Computed values

PBE predicts that Sn2PbCdZnSe5 (space group Cm) has a mean separation ⟨d⟩ between lead and its 6 closest neighbors of 3.100 Å and a mean separation ⟨d⟩ between tin and its 6 closest neighbors of 3.054 Å.
PBE predicts that Li2PbO3 (space group C2/c) has a mean separation ⟨d⟩ between lead and its 6 closest neighbors of 2.198 Å.